[Boltzmann equation in r2SCAN] CdGeAsP [I2_12_12_1, no. 24]: r2SCAN BTE coherent share of κ_lat at 300 K = 0.75 %, κ_L anisotropy (max/min) at 300 K from the r²SCAN phonon BTE = 1.10, smallest eigenvalue of the κ_L tensor at 300 K (r2SCAN-BTE) = 7.91 W/m-K, mean relative phonon linewidth at 300 K (BTE, r2SCAN) = 1.04 %, average lattice thermal conductivity at 300 K from the Boltzmann transport equation with r2SCAN = 8.31 W/m-K
[Boltzmann equation in r2SCAN+rVV10] Mg3TeSe2 [Cc, no. 9]: r2SCAN BTE coherent share of κ_lat at 300 K = 1.19 %, κ_L anisotropy (max/min) at 300 K from the r²SCAN phonon BTE = 1.17, lowest directional κ_L at 300 K (r2SCAN+vdW) = 8.80 W/m-K, mean relative phonon linewidth at 300 K (BTE, r2SCAN) = 0.71 %, average lattice thermal conductivity at 300 K from the Boltzmann transport equation with r2SCAN = 9.67 W/m-K
[Boltzmann equation in r2SCAN+rVV10] Al2BiP [I-42d, no. 122]: r2SCAN BTE coherent share of κ_lat at 300 K = 0.43 %, κ_L anisotropy (max/min) at 300 K from the r²SCAN phonon BTE = 1.18, smallest eigenvalue of the κ_L tensor at 300 K (r2SCAN-BTE) = 20.39 W/m-K, mean relative phonon linewidth at 300 K (BTE, r2SCAN) = 0.55 %, mean phonon thermal conductivity κ_ph at 300 K calculated using r2SCAN with van der Waals corrections = 22.9 W/m-K
[Boltzmann equation in r2SCAN] Mo2O3 [R-3c, no. 167]: r2SCAN BTE coherent share of κ_lat at 300 K = 0.49 %, mean relative phonon linewidth at 300 K (BTE, r2SCAN) = 0.47 %
[Boltzmann equation in r2SCAN+rVV10] SnSiTe2 [Pm, no. 6]: r2SCAN BTE coherent share of κ_lat at 300 K = 4.66 %, κ_L anisotropy (max/min) at 300 K from the r²SCAN phonon BTE = 1.59, smallest eigenvalue of the κ_L tensor at 300 K (r2SCAN-BTE) = 1.87 W/m-K, mean relative phonon linewidth at 300 K (BTE, r2SCAN) = 3.93 %, mean phonon thermal conductivity κ_ph at 300 K calculated using r2SCAN with van der Waals corrections = 2.35 W/m-K
[Boltzmann equation in r2SCAN] MgMoN2 [P63/mmc]: r2SCAN BTE coherent share of κ_lat at 300 K = 0.25 %, κ_L anisotropy (max/min) at 300 K from the r²SCAN phonon BTE = 2.20, smallest eigenvalue of the κ_L tensor at 300 K (r2SCAN-BTE) = 30.53 W/m-K, mean relative phonon linewidth at 300 K (r2SCAN) = 0.4 %, lattice thermal conductivity (κ_xx + κ_yy + κ_zz)/3 at 300 K in r2SCAN = 55.02 W/m-K
[Boltzmann equation in r2SCAN] AgZn2InTe4 [I-42m, no. 121]: r2SCAN BTE coherent share of κ_lat at 300 K = 2.27 %, κ_L anisotropy (max/min) at 300 K from the r²SCAN phonon BTE = 1.07, smallest eigenvalue of the κ_L tensor at 300 K (r2SCAN-BTE) = 3.61 W/m-K, mean relative phonon linewidth at 300 K (BTE, r2SCAN) = 1.67 %, average lattice thermal conductivity at 300 K from the Boltzmann transport equation with r2SCAN = 3.77 W/m-K, direction-averaged κ_L (r2SCAN, 300 K, 50 nm grains) = 1.5 W/m-K
[Boltzmann equation in r2SCAN+D4] SiSe [Pnma, no. 62]: r2SCAN BTE coherent share of κ_lat at 300 K = 3.00 %, average lattice thermal conductivity at 300 K from the Boltzmann transport equation with r2SCAN = 3.59 W/m-K, mean relative phonon linewidth at 300 K (BTE, r2SCAN) = 1.80 %, smallest eigenvalue of the κ_L tensor at 300 K (r2SCAN-BTE) = 0.98 W/m-K, κ_L anisotropy (max/min) at 300 K from the r²SCAN phonon BTE = 7.56
[Boltzmann equation in r2SCAN] YAlO3 [Pnma]: r2SCAN BTE coherent share of κ_lat at 300 K = 5.38 %, κ_L anisotropy (max/min) at 300 K from the r²SCAN phonon BTE = 1.26, smallest principal value of the lattice thermal conductivity tensor at 300 K calculated with the r²SCAN functional = 9.72 W/m-K, mean relative phonon linewidth at 300 K (BTE, r2SCAN) = 1.53 %, average lattice thermal conductivity at 300 K from the Boltzmann transport equation with r2SCAN = 11.27 W/m-K; vs measured: thermal conductivity = 11 W/(m K) (orthorhombic, single crystal, 300 K, undoped)
[Boltzmann equation in r2SCAN] Bi2TiO5 [Cmc2_1, no. 36]: r2SCAN BTE coherent share of κ_lat at 300 K = 35.28 %, κ_L anisotropy (max/min) at 300 K from the r²SCAN phonon BTE = 1.40, smallest principal value of the lattice thermal conductivity tensor at 300 K calculated with the r²SCAN functional = 1.12 W/m-K, mean relative phonon linewidth at 300 K (BTE, r2SCAN) = 6.02 %, average lattice thermal conductivity at 300 K from the Boltzmann transport equation with r2SCAN = 1.34 W/m-K
[Boltzmann equation in r2SCAN+rVV10] MgHg2ZnSe4 [I-4, no. 82]: r2SCAN BTE coherent share of κ_lat at 300 K = 18.00 %, κ_L anisotropy (max/min) at 300 K from the r²SCAN phonon BTE = 1.15, smallest eigenvalue of the κ_L tensor at 300 K (r2SCAN-BTE) = 0.58 W/m-K, mean relative phonon linewidth at 300 K (BTE, r2SCAN) = 5.70 %, mean phonon thermal conductivity κ_ph at 300 K calculated using r2SCAN with van der Waals corrections = 0.60 W/m-K
[Boltzmann equation in r2SCAN] InAsO3 [R3m]: r2SCAN BTE coherent share of κ_lat at 300 K = 2.03 %, κ_L anisotropy (max/min) at 300 K from the r²SCAN phonon BTE = 1.16, smallest eigenvalue of the κ_L tensor at 300 K (r2SCAN-BTE) = 6.27 W/m-K, mean relative phonon linewidth at 300 K (BTE, r2SCAN) = 3.42 %, lattice thermal conductivity (κ_xx + κ_yy + κ_zz)/3 at 300 K in r2SCAN = 6.9 W/m-K
[Boltzmann equation in r2SCAN+rVV10] Cd4Te2SeS [I-42m, no. 121]: r2SCAN BTE coherent share of κ_lat at 300 K = 2.98 %, κ_L anisotropy (max/min) at 300 K from the r²SCAN phonon BTE = 1.19, smallest eigenvalue of the κ_L tensor at 300 K (r2SCAN-BTE) = 2.93 W/m-K, mean relative phonon linewidth at 300 K (BTE, r2SCAN) = 2.79 %, mean phonon thermal conductivity κ_ph at 300 K calculated using r2SCAN with van der Waals corrections = 3.31 W/m-K
[Boltzmann equation in r2SCAN] Sr3Sc4O9 [R3, no. 146]: r2SCAN BTE coherent share of κ_lat at 300 K = 30.02 %, lattice thermal conductivity anisotropy κ_max/κ_min at 300 K (r2SCAN) = 1.24, smallest principal value of the lattice thermal conductivity tensor at 300 K calculated with the r²SCAN functional = 2.05 W/m-K, mean relative phonon linewidth at 300 K (r2SCAN) = 3.8 %, average lattice thermal conductivity at 300 K from the Boltzmann transport equation with r2SCAN = 2.21 W/m-K
[Boltzmann equation in r2SCAN] YMg2Cr3S8 [R-3m, no. 166]: r2SCAN BTE coherent share of κ_lat at 300 K = 2.50 %, mean relative phonon linewidth at 300 K (BTE, r2SCAN) = 0.69 %
[Boltzmann equation in r2SCAN+rVV10] LiSr2AlGe2 [Ibam]: r2SCAN BTE coherent share of κ_lat at 300 K = 3.00 %, mean relative phonon linewidth at 300 K (BTE, r2SCAN) = 1.10 %
[Boltzmann equation in r2SCAN] Be2Sn2As3P [C2, no. 5]: r2SCAN BTE coherent share of κ_lat at 300 K = 0.12 %, κ_L anisotropy (max/min) at 300 K from the r²SCAN phonon BTE = 1.10, smallest eigenvalue of the κ_L tensor at 300 K (r2SCAN-BTE) = 23.95 W/m-K, mean relative phonon linewidth at 300 K (r2SCAN) = 0.4 %, average lattice thermal conductivity at 300 K from the Boltzmann transport equation with r2SCAN = 25.52 W/m-K
[Boltzmann equation in r2SCAN] SrIn2N2 [R-3m, no. 166]: r2SCAN BTE coherent share of κ_lat at 300 K = 1.02 %, κ_L anisotropy (max/min) at 300 K from the r²SCAN phonon BTE = 1.31, smallest eigenvalue of the κ_L tensor at 300 K (r2SCAN-BTE) = 12.77 W/m-K, mean relative phonon linewidth at 300 K (BTE, r2SCAN) = 1.75 %, average lattice thermal conductivity at 300 K from the Boltzmann transport equation with r2SCAN = 15.41 W/m-K
[Boltzmann equation in r2SCAN] KSi3As3 [Pbam]: r2SCAN BTE coherent share of κ_lat at 300 K = 4.92 %, lattice thermal conductivity anisotropy κ_max/κ_min at 300 K (r2SCAN) = 11.05, smallest principal value of the lattice thermal conductivity tensor at 300 K calculated with the r²SCAN functional = 0.54 W/m-K, mean relative phonon linewidth at 300 K (r2SCAN) = 1.6 %, average lattice thermal conductivity at 300 K from the Boltzmann transport equation with r2SCAN = 2.59 W/m-K
[Boltzmann equation in r2SCAN] Cu2SiTe2Se [Cmc2_1, no. 36]: r2SCAN BTE coherent share of κ_lat at 300 K = 1.92 %, lattice thermal conductivity anisotropy κ_max/κ_min at 300 K (r2SCAN) = 1.06, smallest principal value of the lattice thermal conductivity tensor at 300 K calculated with the r²SCAN functional = 4.84 W/m-K, mean relative phonon linewidth at 300 K (r2SCAN) = 1.5 %, average lattice thermal conductivity at 300 K from the Boltzmann transport equation with r2SCAN = 4.96 W/m-K
[Boltzmann equation in r2SCAN] PdSeO4 [C2/c]: r2SCAN BTE coherent share of κ_lat at 300 K = 6.17 %, κ_L anisotropy (max/min) at 300 K from the r²SCAN phonon BTE = 3.78, smallest principal value of the lattice thermal conductivity tensor at 300 K calculated with the r²SCAN functional = 1.99 W/m-K, mean relative phonon linewidth at 300 K (BTE, r2SCAN) = 2.73 %, average lattice thermal conductivity at 300 K from the Boltzmann transport equation with r2SCAN = 4.96 W/m-K
[Boltzmann equation in r2SCAN] CuIn3Se5 [P1]: r2SCAN BTE coherent share of κ_lat at 300 K = 2.78 %, κ_L anisotropy (max/min) at 300 K from the r²SCAN phonon BTE = 1.30, smallest principal value of the lattice thermal conductivity tensor at 300 K calculated with the r²SCAN functional = 2.67 W/m-K, mean relative phonon linewidth at 300 K (BTE, r2SCAN) = 2.15 %, average lattice thermal conductivity at 300 K from the Boltzmann transport equation with r2SCAN = 3.11 W/m-K
[Boltzmann equation in r2SCAN] cristobalite-type BPO4 [I-4]: r2SCAN BTE coherent share of κ_lat at 300 K = 0.40 %, κ_L anisotropy (max/min) at 300 K from the r²SCAN phonon BTE = 1.15, smallest eigenvalue of the κ_L tensor at 300 K (r2SCAN-BTE) = 47.39 W/m-K, mean relative phonon linewidth at 300 K (BTE, r2SCAN) = 0.64 %, lattice thermal conductivity (κ_xx + κ_yy + κ_zz)/3 at 300 K in r2SCAN = 52.2 W/m-K
[Boltzmann equation in r2SCAN] SrNd4Si3O13 [P6_3, no. 173]: r2SCAN BTE coherent share of κ_lat at 300 K = 28.63 %, κ_L anisotropy (max/min) at 300 K from the r²SCAN phonon BTE = 1.11, smallest eigenvalue of the κ_L tensor at 300 K (r2SCAN-BTE) = 1.72 W/m-K, mean relative phonon linewidth at 300 K (BTE, r2SCAN) = 3.46 %, lattice thermal conductivity (κ_xx + κ_yy + κ_zz)/3 at 300 K in r2SCAN = 1.78 W/m-K